DFT results

An O atom (bonded to 3 In; 3.22 Å from the defect) at an O vacancy holding one H (charge -1; as H on metal; the missing O was bonded to 2 In, 1 Ga and 1 Zn; nearest metals Zn at 1.9 Å, In at 2.3 Å, In at 2.3 Å, Ga at 2.5 Å and In at 3.4 Å) in amorphous oxide with a metal composition of In:Ga:Zn = 1:2:1 was studied in HSE06 on r²SCAN geometries (remark: such values missed their lab check; a learned potential made the glass; it may ionize in a larger cell; metals trap two of the electrons, and in HSE06 such forms are almost never as stable as charge +1), where its ¹⁷O NMR quadrupolar coupling parameter C_Q equals 4.52 MHz.

An O atom (bonded to 1 In and 2 Ga; 3.36 Å from the defect) at an O vacancy holding one H (charge -1; as H on metal; the missing O was bonded to 1 In and 2 Ga; nearest metals Ga at 1.6 Å, In at 1.7 Å, Ga at 2.1 Å, Ga at 3.2 Å and Ga at 3.8 Å) in amorphous In-Ga oxide (In:Ga = 1:2) was studied in HSE06 on r²SCAN geometries (remark: such values missed their lab check; a learned potential made the glass; metals trap two of the electrons, and in HSE06 such forms are almost never as stable as charge +1), where its ¹⁷O NMR quadrupolar coupling parameter C_Q equals 5.21 MHz.

An O atom (bonded to 1 Ga and 2 Zn; 3.39 Å from the defect) at interstitial H (charge -1; as a hydroxyl; nearest metals Zn at 2.5 Å, Ga at 2.6 Å, Ga at 2.6 Å, Zn at 2.7 Å and Zn at 2.9 Å) in amorphous gallium-zinc oxide (1:1 Ga:Zn) was studied in r2SCAN (remark: such values missed their lab check; a learned potential made the glass; metals trap two of the electrons), where its ¹⁷O NMR quadrupolar coupling parameter C_Q equals 3.68 MHz and its EFG tensor asymmetry equals 0.77.

Within r2SCAN, an O atom (bonded to 4 Zn; 3.98 Å from the defect) at an O vacancy holding one H (charge +1; as H on metal; the missing O was bonded to 1 Ga and 2 Zn; nearest metals Zn at 1.8 Å, Ga at 1.8 Å, Ga at 2.8 Å, Zn at 2.9 Å and Zn at 3.4 Å) in amorphous In-Ga-Zn oxide (In:Ga:Zn = 1:3:6) (remark: such values missed their lab check; a learned potential made the glass) is found to have a ¹⁷O NMR quadrupolar coupling parameter C_Q of 2.83 MHz and an EFG tensor asymmetry of 0.79.

An O atom (bonded to 2 In and 2 Zn; 2.84 Å from the defect) at an O vacancy (charge 0; the missing O was bonded to 2 In and 2 Zn; nearest metals In at 1.2 Å, Zn at 2.0 Å, In at 2.5 Å, Zn at 2.7 Å and Zn at 3.6 Å) in amorphous In-Zn oxide (In:Zn = 1:5) was studied in r2SCAN (remark: such values missed their lab check; a learned potential made the glass), where its ¹⁷O NMR quadrupolar coupling parameter C_Q equals -3.26 MHz and its EFG tensor asymmetry equals 0.23.

An O atom (bonded to 3 Ga; 2.79 Å from the defect) at interstitial H (charge -1; as H on metal; nearest metals Ga at 1.5 Å, Zn at 2.2 Å, Ga at 2.7 Å, Ga at 3.2 Å and Zn at 3.7 Å) in amorphous Ga-Zn oxide (Ga:Zn = 2:1) was studied in r2SCAN (remark: such values missed their lab check; a learned potential made the glass; usually not the lowest form at this charge), where its ¹⁷O NMR quadrupolar coupling parameter C_Q equals 5.49 MHz and its EFG tensor asymmetry equals 0.41.

An O atom (bonded to 1 In and 2 Ga; 2.66 Å from the defect) at an O vacancy (charge 0; the missing O was bonded to 2 In and 2 Ga; nearest metals Ga at 1.3 Å, In at 1.9 Å, In at 2.2 Å, Ga at 2.6 Å and Ga at 3.6 Å) in amorphous indium-gallium oxide (1:1 In:Ga) was studied in LAK on r²SCAN geometries (remark: such values missed their lab check; a learned potential made the glass), where its ¹⁷O NMR quadrupolar coupling parameter C_Q equals 5.20 MHz.

An O atom (bonded to 2 Ga; 1.76 Å from the defect) at interstitial H (charge +1; as a hydroxyl; nearest metals Ga at 2.5 Å, Ga at 2.6 Å, In at 2.7 Å, Ga at 3.2 Å and Ga at 3.4 Å) in amorphous In-Ga oxide (In:Ga = 1:5) was studied in r2SCAN (remark: such values missed their lab check; a learned potential made the glass; includes a lasting rearrangement of the glass), where its ¹⁷O NMR quadrupolar coupling parameter C_Q equals 4.75 MHz and its EFG tensor asymmetry equals 0.60.

Within r2SCAN, an O atom (bonded to 4 Zn; 3.09 Å from the defect) at interstitial H (charge -1; as H on metal; nearest metals Zn at 1.6 Å, Zn at 1.6 Å, Zn at 2.8 Å, Zn at 2.9 Å and Zn at 3.2 Å) in amorphous gallium-zinc oxide (1:5 Ga:Zn) (remark: such values missed their lab check; a learned potential made the glass; usually not the lowest form at this charge; includes a lasting rearrangement of the glass) is found to have a ¹⁷O NMR quadrupolar coupling parameter C_Q of -1.82 MHz and an EFG tensor asymmetry of 0.76.

An O atom (bonded to 4 In; to 3 In without the defect; 2.89 Å from the defect) at interstitial H (charge -1; as H on metal; nearest metals Zn at 1.8 Å, In at 2.0 Å, In at 3.3 Å, In at 3.3 Å and In at 3.4 Å) in amorphous indium-zinc oxide (5:1 In:Zn) was studied in LAK on r²SCAN geometries (remark: such values missed their lab check; a learned potential made the glass; usually not the lowest form at this charge), where its ¹⁷O NMR quadrupolar coupling parameter C_Q equals 2.88 MHz.

An O atom (bonded to 2 In and 2 Ga; 3.06 Å from the defect) at interstitial H (charge +1; as a hydroxyl; nearest metals Ga at 2.4 Å, In at 2.6 Å, Ga at 2.7 Å, Ga at 3.1 Å and Ga at 3.2 Å) in amorphous oxide with a metal composition of In:Ga:Zn = 3:2:1 was studied in r2SCAN (remark: such values missed their lab check; a learned potential made the glass; includes a lasting rearrangement of the glass), where its ¹⁷O NMR quadrupolar coupling parameter C_Q equals 2.45 MHz and its EFG tensor asymmetry equals 0.83.

An O atom (bonded to 3 In and 1 Ga; 3.11 Å from the defect) at interstitial H (charge -1; as a hydroxyl; nearest metals Ga at 2.3 Å, Ga at 2.4 Å, In at 2.8 Å, In at 3.0 Å and In at 3.1 Å) in amorphous indium-gallium oxide (3:1 In:Ga) was studied in HSE06 on r²SCAN geometries (remark: such values missed their lab check; a learned potential made the glass; it may ionize in a larger cell; metals trap two of the electrons, and in HSE06 such forms are almost never as stable as charge +1), where its ¹⁷O NMR quadrupolar coupling parameter C_Q equals 2.26 MHz.

Within LAK on r²SCAN geometries, an O atom (bonded to 3 In and 1 Zn at 1.89 to 2.53 Å) in amorphous In-Zn oxide (In:Zn = 2:1) (defect-free, quenched sample 7) (remark: such values missed their lab check; a learned potential made the glass) is found to have a ¹⁷O NMR quadrupolar coupling parameter C_Q of -1.85 MHz.

An O atom (bonded to 1 In, 2 Ga and 1 Zn; 3.37 Å from the defect) at interstitial H (charge -1; as a hydroxyl; nearest metals Ga at 2.4 Å, In at 2.7 Å, Ga at 3.0 Å, Ga at 3.3 Å and Ga at 3.4 Å) in amorphous oxide with a metal composition of In:Ga:Zn = 1:4:1 was studied in HSE06 on r²SCAN geometries (remark: such values missed their lab check; a learned potential made the glass; metals trap two of the electrons, and in HSE06 such forms are almost never as stable as charge +1; includes a lasting rearrangement of the glass; the sign means little, as η is near 1), where its ¹⁷O NMR quadrupolar coupling parameter C_Q equals 2.17 MHz.

Within LAK on r²SCAN geometries, an O atom (bonded to 3 In and 1 Zn; 3.17 Å from the defect) at an O vacancy (charge 0; the missing O was bonded to 1 In and 2 Zn; nearest metals Zn at 1.2 Å, In at 1.8 Å, Zn at 2.5 Å, Zn at 3.3 Å and Zn at 3.3 Å) in amorphous oxide with a metal composition of In:Ga:Zn = 2:1:3 (remark: such values missed their lab check; a learned potential made the glass) is found to have a ¹⁷O NMR quadrupolar coupling parameter C_Q of -3.48 MHz.

An O atom (neighbours Ga at 1.82 Å (which has 4 O), Ga at 1.86 Å (4 O), Ga at 1.95 Å (6 O); 3.97 Å from the defect) at interstitial H (charge -1; as H on metal; nearest metals Ga at 1.5 Å, Ga at 2.5 Å, Ga at 2.8 Å, Ga at 3.2 Å and Ga at 3.4 Å) in amorphous Ga2O3 was studied in HSE06 on r²SCAN geometries (remark: such values missed their lab check; a learned potential made the glass; usually not the lowest form at this charge), where its ¹⁷O NMR quadrupolar coupling parameter C_Q equals 5.85 MHz and its EFG tensor asymmetry equals 0.40.

Within LAK on r²SCAN geometries, an O atom (bonded to 4 In; 3.55 Å from the defect) at an O vacancy (charge 0; the missing O was bonded to 4 In; nearest metals In at 2.0 Å, In at 2.1 Å, In at 2.3 Å, In at 2.8 Å and In at 3.4 Å) in amorphous In2O3 (remark: such values missed their lab check; a learned potential made the glass; the structure isn't a minimum in HSE06; it may ionize in a larger cell) is found to have a ¹⁷O NMR quadrupolar coupling parameter C_Q of 0.86 MHz.

Within LAK on r²SCAN geometries, an O atom (bonded to 2 In and 1 Ga; 3.99 Å from the defect) at an O vacancy with one H 2.2 Å away (charge -1; as H on metal; the missing O was bonded to 2 In and 1 Zn; the metals nearest to the vacant site are Zn at 1.7 Å, In at 2.0 Å, In at 2.4 Å, Zn at 2.9 Å and Ga at 3.5 Å) in amorphous oxide with a metal composition of In:Ga:Zn = 2:1:2 (remark: such values missed their lab check; a learned potential made the glass; metals trap two of the electrons, and in HSE06 such forms are almost never as stable as charge +1) is found to have a ¹⁷O NMR quadrupolar coupling parameter C_Q of 4.28 MHz.

Within r²SCAN with semicore states, an O atom (bonded to 3 Ga at 1.86 to 1.97 Å) in amorphous gallium-zinc oxide (5:1 Ga:Zn) (defect-free, quenched sample 4) (remark: such values missed their lab check; a learned potential made the glass) is found to have a ¹⁷O NMR quadrupolar coupling parameter C_Q of 5.17 MHz.

Within LAK on r²SCAN geometries, an O atom (bonded to 4 In; 3.43 Å from the defect) at interstitial H (charge -1; as a hydroxyl; nearest metals Zn at 2.5 Å, In at 2.6 Å, In at 2.8 Å, In at 2.9 Å and In at 3.3 Å) in amorphous In-Ga-Zn oxide (In:Ga:Zn = 10:1:1) (remark: such values missed their lab check; a learned potential made the glass; it may ionize in a larger cell; metals trap two of the electrons, and in HSE06 such forms are almost never as stable as charge +1) is found to have a ¹⁷O NMR quadrupolar coupling parameter C_Q of 1.94 MHz.

An O atom (bonded to 1 In and 3 Zn; 3.49 Å from the defect) at an O vacancy holding one H (charge -1; as H on metal; the missing O was bonded to 1 In and 3 Zn; nearest metals Zn at 1.5 Å, Zn at 1.9 Å, In at 2.2 Å, Zn at 2.7 Å and Zn at 2.9 Å) in amorphous indium-zinc oxide (1:3 In:Zn) was studied in HSE06 on r²SCAN geometries (remark: such values missed their lab check; a learned potential made the glass; it may ionize in a larger cell; metals trap two of the electrons, and in HSE06 such forms are almost never as stable as charge +1), where its ¹⁷O NMR quadrupolar coupling parameter C_Q equals 1.09 MHz.

An O atom (bonded to 2 Ga and 1 Zn; to 2 Ga and 2 Zn without the defect; 3.88 Å from the defect) at an O vacancy (charge 0; the missing O was bonded to 4 Zn; nearest metals Zn at 1.5 Å, Zn at 1.6 Å, Zn at 1.9 Å, Zn at 2.2 Å and Zn at 3.1 Å) in amorphous gallium-zinc oxide (1:2 Ga:Zn) was studied in HSE06 on r²SCAN geometries (remark: such values missed their lab check; a learned potential made the glass), where its ¹⁷O NMR quadrupolar coupling parameter C_Q equals -4.11 MHz.

Within r2SCAN, an O atom (bonded to 3 In and 1 Zn; 3.91 Å from the defect) at an O vacancy holding one H (charge -1; as H on metal; the missing O was bonded to 3 In and 1 Zn; nearest metals In at 2.0 Å, Zn at 2.2 Å, In at 2.3 Å, In at 2.3 Å and Ga at 3.0 Å) in amorphous oxide with a metal composition of In:Ga:Zn = 3:1:1 (remark: such values missed their lab check; a learned potential made the glass; it may ionize in a larger cell; metals trap two of the electrons, and in HSE06 such forms are almost never as stable as charge +1; includes a lasting rearrangement of the glass) is found to have a ¹⁷O NMR quadrupolar coupling parameter C_Q of -0.87 MHz and an EFG tensor asymmetry of 0.41.

Within LAK on r²SCAN geometries, an O atom (bonded to 1 In, 1 Ga and 1 Zn; 3.66 Å from the defect) at interstitial H (charge -1; as a hydroxyl; nearest metals In at 2.6 Å, In at 2.7 Å, In at 2.8 Å, Zn at 3.2 Å and In at 3.2 Å) in amorphous In-Ga-Zn oxide (In:Ga:Zn = 4:1:1) (remark: such values missed their lab check; a learned potential made the glass; it may ionize in a larger cell; metals trap two of the electrons, and in HSE06 such forms are almost never as stable as charge +1) is found to have a ¹⁷O NMR quadrupolar coupling parameter C_Q of 5.24 MHz.